Calculated properties

formula & case & functional & remark & bond cleavage energy at 0 K [eV] \\
\hline
gas-phase dissociation HfCl3(OEt) → HfCl3 + OEt & - & r²SCAN-D4//ωB97X-D3(BJ) & not checked against measurements; a structure keeps a stray imaginary mode & 5.18 \\
the gas-phase dissociation BMe(OH) → B(OH) + CH3 & - & ωB97M-V//ωB97X-D3(BJ) & not checked against measurements & 2.28 \\
O atom loss from gaseous POI to form PI & - & CCSD(T)//ωB97X-D3(BJ) & not checked against measurements & 6.23 \\
gas-phase dissociation disilazane → SiH3NH + SiH3 & - & CCSD(T)//ωB97X-D3(BJ) & not checked against measurements & 4.65 \\
the gas-phase dissociation InO2 → InO + O & - & CCSD(T)//ωB97X-D3(BJ) & not checked against measurements & 2.44 \\
Br atom loss from gaseous WClBr to form WCl & - & r²SCAN-D4//ωB97X-D3(BJ) & not checked against measurements; a ground state's spin is unsure & 3.95 \\
the gas-phase dissociation SiH2(NMe3) → SiH2 + NMe3 & - & PBE0-D3(BJ)//ωB97X-D3(BJ) & not checked against measurements & 1.46 \\
Ru(NH$_{2}$)$_{3}$ → Ru(NH$_{2}$)$_{2}$ + NH$_{2}$ (gas phase) & - & ωB97M-V//ωB97X-D3(BJ) & not checked against measurements; a ground state's spin is unsure & 3.27 \\
S atom loss from gaseous AsS$_{2}$ to form AsS & - & CCSD(T)//ωB97X-D3(BJ) & not checked against measurements & 2.53 \\
the gas-phase dissociation MoCl5(OMe2) → MoCl5 + Me2O & - & B2GP-PLYP-D3(BJ)//ωB97X-D3(BJ) & not checked against measurements & 0.72 \\
gas-phase dissociation AlCpH → AlCp + H & - & CCSD(T)//ωB97X-D3(BJ) & not checked against measurements & 1.13 \\
the gas-phase dissociation Al2Cl6 → AlCl3 + AlCl3 & - & PBE0-D3(BJ)//ωB97X-D3(BJ) & not checked against measurements & 1.40 \\
the gas-phase dissociation SbOCl → SbCl + O & - & PBE0-D3(BJ)//ωB97X-D3(BJ) & not checked against measurements & 4.27 \\
BF(OH) → BF + OH (gas phase) & - & PBE0-D3(BJ)//ωB97X-D3(BJ) & not checked against measurements & 4.24 \\
Fe(CO)$_{3}$(N$_{2}$) → Fe(CO)$_{2}$(N$_{2}$) + CO (gas phase) & - & r²SCAN-D4//ωB97X-D3(BJ) & not checked against measurements; a ground state's spin is unsure & 1.62 \\
gas-phase dissociation Ti(CF3)(OMe)3 → Ti(OMe)3 + CF3 & - & r²SCAN-D4//ωB97X-D3(BJ) & not checked against measurements & 2.66 \\
the gas-phase dissociation HfH(vinyl)3 → Hf(vinyl)3 + H & - & B2GP-PLYP-D3(BJ)//ωB97X-D3(BJ) & not checked against measurements & 3.30 \\
gas-phase dissociation AlH2Et → AlHEt + H & - & r²SCAN-D4//ωB97X-D3(BJ) & not checked against measurements & 3.42 \\
gas-phase dissociation GeMe2I → GeMe2 + I & - & r²SCAN-D4//ωB97X-D3(BJ) & not checked against measurements; a structure keeps a stray imaginary mode & 2.14 \\
CF$_{3}$CH$_{2}$OCF$_{2}$CHF$_{2}$ → CHF$_{2}$CF$_{2}$O + CF$_{3}$CH$_{2}$ (gas phase) & parent molecule: 1,1,2,2-tetrafluoroethyl 2,2,2-trifluoroethyl ether & B2GP-PLYP-D3(BJ)//ωB97X-D3(BJ) & not checked against measurements & 3.89 \\
the gas-phase dissociation BiMe3 → BiMe2 + CH3 & - & CCSD(T)//ωB97X-D3(BJ) & not checked against measurements & 2.14 \\
the gas-phase dissociation IrCp(CO)(OH2) → IrCp(CO) + H2O & - & PBE0-D3(BJ)//ωB97X-D3(BJ) & not checked against measurements; a ground state's spin is unsure & 0.80 \\
the gas-phase dissociation IrO4 → IrO3 + O & - & B2GP-PLYP-D3(BJ)//ωB97X-D3(BJ) & not checked against measurements; the double hybrid and the other functionals disagree; spin-contaminated & 3.77 \\
I atom loss from gaseous FeI$_{2}$ to form FeI & - & CCSD(T)//ωB97X-D3(BJ) & not checked against measurements; a ground state's spin is unsure & 3.35 \\